1. Ti₂Cu₂SiP [P4mm]: GGA-PBEsol formation energy -0.72 eV/atom
2. Li₂HgAl [P4/mmm]: GGA-PBEsol formation energy -0.25 eV/atom
3. Zn₂Si₂O₃(BO₃)₂ [P4̄]: r2SCAN+rVV10 formation energy -2.46 eV/atom
4. K₃F₇ [C2/m]: r2SCAN+rVV10 formation energy -1.86 eV/atom